First-principles data

* rutile tin(IV) oxide (P4₂/mnm, No. 136), nearest-neighbor Ta_Sn–Zn_Sn pair, charge 0, spin 1/2, about Cs symmetry, nucleus: Sn with 6 O at 2.00 to 2.17 Å, 2.17 Å from the atom with the most spin: r2SCAN on HSE06 geometries (remark: the isotropic part lacks core polarization) isotropic component of the tin-119 hyperfine tensor 125 MHz, anisotropic ¹¹⁹Sn hyperfine coupling constant b (A∥ = a + 2b) 6.01 MHz
* gaseous (CH2SiH2)2, name: 1,3-disilacyclobutane: binary-encounter-Bethe (BEB) theory on G0W0 levels//ωB97X-D3(BJ) (remark: not checked against measurements) total electron ionization cross section at 12 eV 0.527 Å², total electron ionization cross section at 15 eV 2.40 Å², total electron ionization cross section at 20 eV 5.98 Å², total electron ionization cross section at 30 eV 10.7 Å², total electron ionization cross section at 50 eV 13.9 Å², total electron ionization cross section at 70 eV 14.1 Å²
* amorphous oxide of In and Zn in the atomic ratio 1:5, Zn atom (bonded to 4 O at 1.92 to 2.03 Å), defect-free, melt-quenched sample 4: HSE06 on r2SCAN geometries (remark: such values missed their lab check; a learned potential made the glass) ⁶⁷Zn quadrupole coupling C_Q (eQV_zz/h) 13.5 MHz
* Ni₂AuSn₄ (R-3m, No. 166): DFT (PBEsol) (remark: not checked against measurements) electron-phonon coupling constant λ 0.302, electron–phonon transport coupling parameter λ_tr for current along a 0.305, transport EPC constant λ_tr (c axis) 0.310, Allen-Dynes logarithmic average phonon frequency 12.1 meV